DFT results

Crystal	Case	Theory	Angle of the mode eigenvector to the crystallographic c axis at the defect's silicon atom [°]
hexagonal GaN	complex formed by an In-for-Ga substitution and a Si-for-Ga substitution, charge +1, C1 symmetry, local vibrational mode: the 5th highest of 7, in a phonon gap	r2SCAN	86
4H-SiC	complex formed by a Si-on-C antisite defect and a Si-on-C antisite defect, 4H polytype, charge +1, Cs symmetry, local vibrational mode: the highest of 3, in a phonon gap	r2SCAN	58
α-quartz GeO2	complex formed by a Hf-for-Ge substitution and a Si-for-Ge substitution, charge 0, C1 symmetry, local vibrational mode: the 6th highest of 9, in a phonon gap	r2SCAN	3